Simulation summary

PtAl2 (space group Fm-3m), fluorite-type structure, under a constant hydrostatic pressure of 4 GPa, in tension along [111], other stresses relaxed, stress and strain counted from the hydrostatic state
functional: r²SCAN
remark: past the first instability in r2SCAN
length of the most stretched Pt–Al bond at 30% tensile strain: 3.125 angstrom
length of the most stretched Pt–Al bond at 32.5% tensile strain: 3.202 angstrom
length of the most stretched Pt–Al bond at 33.8% tensile strain: 3.241 angstrom
length of the most stretched Pt–Al bond at 35% tensile strain: 3.279 angstrom
length of the most stretched Pt–Al bond at 36.2% tensile strain: 3.315 angstrom
length of the most stretched Pt–Al bond at 37.5% tensile strain: 3.343 angstrom